Calculated properties

[HISS+SOC] Sn3HgPb2S6 (P-31m): volume per atom = 25 Å^3/atom